{"compound": "N on Si's site near the interface of SiO2 on Si(001) (model 2)", "system": "3.1 Å on the silicon side of interface no. 1", "method": "HISS", "remark": "one site in one model; shallow levels aren't counted", "stable charge state at the Si VBM [e]": 1, "q(EF = EC), Si [e]": -1}
{"compound": "amorphous In-Ga-Zn oxide (In:Ga:Zn = 3:2:1)", "system": "O atom (bonded to 2 In and 1 Ga at 1.86 to 2.20 Å), defect-free, quenched sample 7", "method": "r²SCAN", "remark": "such values missed their lab check; a learned potential made the glass", "¹⁷O quadrupolar coupling constant C_Q [MHz]": -3.40, "asymmetry ηQ of the quadrupole coupling tensor": 0.87}
{"compound": "SiH4 adsorbed on Si-terminated NiSi2(111) precovered with 13.0 Ni per nm²", "system": "1.15 nm² cell", "method": "r2SCAN+rVV10//rev-vdW-DF2", "remark": "the same calculation in rev-vdW-DF2 missed its lab check on clean surfaces; it binds differently on the clean surface", "adsorption energy relative to that on the clean surface (positive = destabilized) [eV]": -1.71}
{"compound": "oxygen vacancy in 3:1:2 amorphous In-Al-Zn oxide (In:Al:Zn cation ratio)", "system": "site mean", "method": "DD-PBE0 + transition-state theory with r2SCAN prefactors", "remark": "a learned potential made the glass; not checked against measurements", "log10(rate/s⁻¹) at T = 100 °C, vacancy migration by the lowest-barrier single hop, charge +2": 4.3, "log10(rate/s⁻¹) at T = 250 °C, vacancy migration by the lowest-barrier single hop, charge +2": 6.8}
{"compound": "Mo(110)-(2×1)-O, 0.5 ML O in threefold hollow sites", "system": "one impact of a neutral 25 eV Kr atom, normal incidence, aimed 0.1 Å from the highest Mo atom, on a line passing 1.77 Å from O 1.1 Å above the top and 1.78 Å from O 1.1 Å above the top, slab at 0 K, depth measured below the host's highest atom, negative above it", "method": "r2SCAN molecular dynamics", "remark": "one trajectory, not a mean", "instantaneous projectile kinetic energy (t = 63.2 fs) [eV]": 2.59, "instantaneous projectile kinetic energy (t = 87.2 fs) [eV]": 2.98, "instantaneous projectile kinetic energy (t = 111.2 fs) [eV]": 3.12, "instantaneous projectile kinetic energy (t = 135.2 fs) [eV]": 3.09, "instantaneous projectile kinetic energy (t = 183.2 fs) [eV]": 3.23, "instantaneous projectile kinetic energy (t = 207.2 fs) [eV]": 3.24}
{"compound": "ZrSiO4", "space_group": "I41/amd", "system": "F on O's site next to P on Si's site, charge +1, spin 1/2, about Cs symmetry, nucleus: O with 1 Si at 1.64 Å and 2 Zr at 2.15 to 2.29 Å, 2.79 Å from the atom with the most spin, mean of 2 alike", "method": "HSE", "remark": "this charge is never the stable one", "p-projected spin magnetization within the atom's PAW sphere [electrons]": 0.037}
{"compound": "H-passivated Ge(111) surface with one H bonded to each top-layer Ge", "system": "band of the antisymmetric C-H stretch of CH3 bonded to Si (6 modes per cell) at the reacting site after the step Ge-H* + SiMe3(NMe2) → Ge-SiMe3* + HNMe2, cell area 1.2 nm²", "method": "r2SCAN+rVV10", "remark": "not checked against measurements; the product may have lower forms", "infrared intensity per cell for polarization perpendicular to the surface [km/mol]": 15}
{"compound": "adsorbate-free MgO(100)", "system": "ordered monolayer of the sulfonic acid C6H6O3S (R-SO3H → RSO3* + H*, R = phenyl, H* on a surface anion)", "method": "r2SCAN+rVV10 on rev-vdW-DF2 geometries", "remark": "this kind of calculation missed its lab check", "surface coverage that minimizes the energy per molecule (out of 3.25, 3.79 and 4.55) [molecules/nm²]": 3.79}
{"compound": "β-Si3N4", "space_group": "P63/m", "system": "P on N's site, 6h N site, charge -2, P relaxed off the site, no free-carrier scattering, 1e20 defects/cm³, averaged over directions", "method": "r2SCAN + T-matrix and Boltzmann transport", "remark": "this method missed its lab check on dopants that give free carriers; the defect's scattering is probably a little low; this method makes the pure crystal's conductivity far too high", "κL (300 K, defect IFC perturbation only) [W m⁻¹ K⁻¹]": 91.4}
{"compound": "sapphire (alumina)", "system": "Cl_O–Y_Al center, charge +2, spin 1/2, about C1 symmetry, nucleus: O with 3 Al at 1.86 to 1.94 Å and 1 Y at 2.09 Å, 2.2 Å from the atom with the most spin", "method": "PBEsol on HSE06 geometries", "¹⁷O isotropic hyperfine coupling constant [MHz]": -38.8, "axial component of the ¹⁷O hyperfine tensor, (A∥ − A_iso)/2 [MHz]": -30.7, "eQV_zz/h at the ¹⁷O nucleus [MHz]": -2.37, "Voronoi spin population of the atom [electrons]": 0.187}
{"compound": "porous organosilicate glass (SiCOH) with a CH3:Si ratio of 2:3 (Si27C18O45H54 model)", "system": "reaction Si-O + CH3OH → Si-OCH3 + H-O of one molecule with one Si-O bond, at one 1.63 Å bond picked for a low product, with the attacked Si bonded to 3 O and 1 C, and the leaving O to 2 Si at an angle of 138° to the bond, before the molecule comes", "method": "r2SCAN+rVV10", "remark": "the glass is a bond-switching model", "Bader atomic charge Q of the attacked silicon centre [e]": 3.16, "AIM charge on the departing oxygen atom [e]": -1.64}
{"compound": "bare Cu(100)", "system": "ordered monolayer of the phosphonic acid C11H26NO3P (R-PO(OH)2 → RPO3H* + ½ H2, R = 11-aminoundecyl)", "method": "rev-vdW-DF2", "remark": "not checked against measurements; a small difference, which magnifies errors", "energy change per molecule added on taking the packing density from 3.94 to 4.51 per nm² (negative if energy is released) [eV]": -3.6}
{"compound": "tetragonal (P42/nmc) HfO2 with Sc on 6.25% of the cation sites and Mo on 3.12% of the cation sites", "system": "stress-free, one quasi-random Hf29Sc2MoO64 cell", "method": "r2SCAN+rVV10", "CN_eff(Sc)": 6.4, "average length of bonds to Sc [Å]": 2.156, "CN_eff(Hf)": 6.6, "average length of bonds to Hf [Å]": 2.136, "CN_eff(Mo)": 4.0, "average length of bonds to Mo [Å]": 1.802}
{"compound": "gas-phase protolysis Pt(CH3)2Cp(OH) + H2O → Pt(CH3)Cp(OH)2 + CH4", "method": "transition-state theory with Eckart tunneling on PW6B95-D3(BJ)//ωB97X-D3(BJ)", "remark": "the same calculation in ωB97M-V missed its lab check on rates; part of the path wasn't followed, so the barrier may be higher", "base-10 logarithm of the limiting high-pressure rate constant k∞ in cm³ molecule⁻¹ s⁻¹ at 100 °C": -38.7, "base-10 logarithm of the limiting high-pressure rate constant k∞ in cm³ molecule⁻¹ s⁻¹ at 200 °C": -33.5, "base-10 logarithm of the limiting high-pressure rate constant k∞ in cm³ molecule⁻¹ s⁻¹ at 300 °C": -30.0, "base-10 logarithm of the limiting high-pressure rate constant k∞ in cm³ molecule⁻¹ s⁻¹ at 400 °C": -27.6}
{"compound": "O2 adsorbed on Rh(111) precovered with 3.0 PF3 per nm²", "system": "1.01 nm² cell", "method": "rev-vdW-DF2", "remark": "this method missed its lab check on clean surfaces", "adsorption energy, with more negative values meaning stronger binding [eV]": -1.69}
{"compound": "3C-SiC", "space_group": "F-43m", "system": "Co on C's site, charge +2, 1 unpaired electron, Co relaxed off the site, like an interstitial beside a vacancy, no free-carrier scattering, 1e20 defects/cm³", "method": "r2SCAN + T-matrix and Boltzmann transport", "remark": "this method missed its lab check on dopants that give free carriers; the defect's scattering is probably a little low; leaves out scattering by the defect's spin or reorientation; may not be converged in the phonon mesh; rough, as a distortion around the defect is nearly unstable", "κL (300 K, defect IFC perturbation only) [W m⁻¹ K⁻¹]": 163}